* ordered IrAl$_{0.5}$Ga$_{0.5}$ in P4/mmm: r2SCAN+rVV10 (remark: doubtful: the cell and its end members may not have kept one structure) mixing energy relative to IrGa and IrAl in the Pm$\bar{3}$m structure 11.43 meV atom⁻¹